Crystal & Space group & System & experiment & Method & Remark & Result \\
\hline
PtAgCuAl3 & Pmm2 & - & - & r2SCAN+SOC & - & DOS near EF (about ±0.4 eV) 0.384 states/eV per atom \\
Hf4InC2As & P-6m2 & - & - & BEEF-vdW & - & DOS near EF (about ±0.2 eV) 0.397 states/eV per atom \\
Mg2Au3Bi & No. 123 & - & - & HSE06 hybrid DFT & - & calculated bandgap energy 0.00 eV \\
TlCuMnSe2 & No. 119 & neutral Mn antisite on the Cu site (Mn_Cu), supercell size: 25 atoms & - & optB88-vdW & not the ground state & total spin magnetic moment of the cell 29 Bohr magnetons; maximum local spin moment 4.207 Bohr magnetons \\
(100)-oriented IrNi5 surface & No. 12 & film 15.0 angstroms in thickness & - & r2SCAN meta-GGA & - & DOS near EF (about ±0.2 eV) 1.008 states/eV per atom; spin polarization P close to the Fermi level -65.33 %; maximum local spin moment 0.982 Bohr magnetons \\
SrZrO3 (strontium zirconate) & No. 15 & (001) face, film 11.1 angstroms in thickness & - & DFT (PBEsol) & - & γ_surf 1.00 J/m^2 \\
Al2Se3 (aluminum selenide) & No. 44 & (110) face, film 18.1 angstroms in thickness & bulk Al2Se3 (α): band gap 3.1 eV & TASK & - & calculated bandgap energy 3.32 eV \\
BaSrAl4O8 & No. 44 & neutral interstitial Li atom (Li_i), 28-atom cell, μi = μi(pure element) & - & DFT (PBEsol) & - & formation enthalpy 1.43 eV \\